Calculated properties

Crystal & Space group & Case & Method & Remark & Result \\
\hline
rhombohedral IrV$_{2}$C(11$\bar{2}$0) surface & R3m, No. 160 & 5.6 Å thick layer & PBEsol & - & WF 4.29 eV \\
trigonal Sr$_{2}$CN$_{2}$F$_{2}$(11$\bar{2}$0) surface & P$\bar{3}$m1, No. 164 & 10.0 Å thick layer & HISS & - & computed E$_{g}$^dir 4.198 eV \\
monoclinic SnV$_{2}$ZrSe$_{8}$ & C2, No. 5 & atomically thin sheet, 1 monolayer & vdW-DF-cx & - & near-Fermi-level density of states (DOS, window half-width ≈ 0.2 eV) 0.476 states/eV per atom; spin polarization near E$_{F}$ 78.20 %; largest local magnetic moment (spin contribution) 1.230 μB \\
MoPt2 & Immm & (110) surface, 6.8 Å film & HSE06 & - & near-Fermi-level density of states (DOS, window half-width ≈ 0.2 eV) 0.559 states/eV per atom \\
Ti7TaC4 & R3m & - & r2SCAN & - & near-Fermi-level density of states (DOS, window half-width ≈ 0.4 eV) 0.539 states/eV per atom \\
TiInAl2N4 & Pm & - & mBEEF & doubtful: it includes the strain energy of another functional's geometry & mixing enthalpy with respect to P3m1 TiAlN$_{2}$ and P3m1 InAlN$_{2}$ 39.64 meV/atom \\
delta-Ni$_{2}$Al$_{3}$(11$\bar{2}$0) surface & - & 8.0 Å thick layer & r2SCAN & - & surface energy 1.88 J m⁻² \\
rhombohedral Cu$_{2}$Ag$_{5}$ & R$\bar{3}$m, No. 166 & Pd dopant on an Ag site (Pd$_\text{Ag}$) (site 1 of 3), 1 in every 20 substituted & r2SCAN & - & energy of substitution -0.38 eV \\
tetragonal InY$_{4}$Se$_{3}$ & I4/mmm, No. 139 & - & PBEsol & without LO-TO splitting & top zone-centre optical mode 213 cm^-1 \\
cubic Al$_{4}$LuLa$_{3}$O$_{12}$ & Im$\bar{3}$m, No. 229 & - & r2SCAN & doubtful: the cell and its end members may not have kept one structure & mixing enthalpy with respect to Pm$\bar{3}$m LaAlO$_{3}$ and Pm$\bar{3}$m LuAlO$_{3}$ 6.838 meV/atom \\
rhombohedral Zr$_{3}$HfS$_{8}$ & R$\bar{3}$m, No. 166 & - & SevenNet-l3i5+D3(BJ) (machine-learned potential) & - & compression modulus 43 GPa \\
CdHg2Te3 & Pmm2 & Se substituting for Te (site 2 of 4), 1 in 12 & SCAN+rVV10 & - & energy of substitution -0.01 eV \\